Simulation summary

[MEAM (force field)] NiCu5 (P-3m1), (11-20)-oriented surface, thickness t = 6.3 Å: E_surf = 1.49 J/m^2